Fe2NaK3O8 (P-3m1) | r2SCAN+U | bulk over shear modulus: 1.74 | longitudinal sound speed: 4.60 km/s | transverse sound speed: 2.62 km/s | mean sound speed: 2.92 km/s | Debye temperature: 349 K | minimum lattice thermal conductivity: 0.88 W/(m K)
HfFeBa2O6 (Fm-3m) | r2SCAN+U | bulk modulus: 153 GPa
C16H20NiO10 (P-1) | r2SCAN+rVV10 | elastic constant (C11): 57.9 GPa | elastic constant (C12): 13.1 GPa | elastic constant (C13): 42.5 GPa | elastic constant (C22): 29.4 GPa | elastic constant (C23): 13.5 GPa | elastic constant (C33): 59.3 GPa
Ba2TiMoO6 (I4/mmm) | r2SCAN+U | bulk over shear modulus: 1.89 | longitudinal sound speed: 6.81 km/s | transverse sound speed: 3.79 km/s | mean sound speed: 4.22 km/s | Debye temperature: 532 K | minimum lattice thermal conductivity: 1.4 W/(m K)
NbAuS2 (P-6m2) | r²SCAN | resistivity times mean free path along worst axis: 273 ×10⁻¹⁶ Ω m²
MnHgK2Cl6 (P-1) | r2SCAN+U+rVV10 | volume: 25.8 Å³/atom
Pd6YLa (P4/mmm) | r²SCAN | mean interband ε2 from 800 to 2500 nm: 2.7
Rh4MgY2Ge3 (P-4m2) | r²SCAN | nearest neighbours (Rh–Ge): 2.42 Å | nearest neighbours (Mg–Rh): 2.56 Å | nearest neighbours (Y–Rh): 3.12 Å
FeZnRb4Cs2O5 (Cm) | r2SCAN+U | volume: 23.1 Å³/atom
AlZnAgF6 (P-31c) | r²SCAN | volume: 13.1 Å³/atom
Ga9Y2Ca (P4/mmm) | r²SCAN | nearest neighbours (Y–Ga): 3.00 Å | nearest neighbours (Ca–Ga): 3.01 Å | nearest neighbours (Ga–Ga): 3.01 Å
Ta5Nb4Rh (P4/mmm) | r²SCAN | states at the Fermi level: 1.09 per eV per atom
InZn2SbO6 (C2/c) | r²SCAN | calculated band gap: 1.72 eV
Rb2Po (Fm-3m) | r²SCAN | r2SCAN gap without the coupling: 1.89 eV
Pd3Nb2S8 (Pbam) | r²SCAN | volume: 20.8 Å³/atom
In3Au2Sr2 (C2/m) | r²SCAN | elastic constant (C46): -4.1 GPa
La8Rh5Ag (I-4) | r²SCAN | states at the Fermi level: 0.28 per eV per atom
Ti2FePdBi2 (I-42d) | r²SCAN | field gradient Vzz (Ti): -1.62 ×10²¹ V/m² | field gradient's asymmetry (Ti): 0.73 | quadrupole coupling size (Ti): 9.67 MHz | highest NQR line (Ti): 1.95 MHz | field gradient Vzz (Fe): 0.37 ×10²¹ V/m² | field gradient's asymmetry (Fe): 0.00
Yb2LiCl5 (C2/c) | HSE06 | calculated least direct gap: 3.79 eV | calculated band gap with spin-orbit coupling: 3.15 eV | calculated least direct gap with spin-orbit coupling: 3.15 eV
germanium(IV) sulfate (C2/m) | r2SCAN+SOC | valence spin splitting: 0.00 meV | valence spin splitting coefficient α: 0.00 eV Å | conduction spin splitting: 0.00 meV | conduction spin splitting coefficient α: 0.00 eV Å
C7H6ClFN2S (P-1) | r2SCAN+rVV10 | formation energy: -0.20 eV/atom
VNb14Ti (P4/mmm) | r²SCAN | mean Bader charge (Ti): 0.91 e | mean Bader charge (Nb): -0.08 e | mean Bader charge (V): 0.22 e
Al2CuZr6 (P-62m) | r²SCAN | states at the Fermi level: 1.01 per eV per atom
MnLaN3 (P-1) | r²SCAN | electron effective mass: 1.00 m_e